Simulation summary

1. an isolated pair of neutral He and Ne atoms, lowest electronic state found, the interaction energy over the bare nuclei's repulsion: scalar-relativistic r2SCAN (remark: this method missed its lab check on noble gases' repulsion below 80 eV) screening function of the repulsive pair potential at 0.25 Å 0.286, screening function of the repulsive pair potential at 0.3 Å 0.227, screening function of the repulsive pair potential at 0.35 Å 0.183, screening function of the repulsive pair potential at 0.4 Å 0.151, screening function of the repulsive pair potential at 0.45 Å 0.128, screening function of the repulsive pair potential at 0.5 Å 0.112
2. IrF₂(NH₂)⁺ → F⁺ + IrF(NH₂) in the gas phase: ωB97M-V//ωB97X-D3(BJ) (remark: not checked against measurements; a ground state's spin is unsure) dissociation energy D_0 12.15 eV
3. gaseous Si(tBu)F2, name: (tert-butyl)difluorosilicon: ωB97M-V without VV10//ωB97X-D3(BJ) (remark: not checked against measurements) mean static electronic polarisability 11.8 Å^3
4. the aqueous oxidation of the Si-Ge bond of Si(OSiH3)3-GeH3 (a cluster model of SiGe under its native oxide) by peracetic acid, 3 further explicit waters, etchant at 1 mol/L, multistep oxidation: ωB97M-V/SMD//B3LYP-D4 (remark: this method missed its lab check; in ωB97M-V/SMD it lies below a neighboring minimum, so is no barrier from that side) G(TS1) − G(separated reactants) for Si–O bond formation with H transfer at 25 °C 65.5 kJ mol⁻¹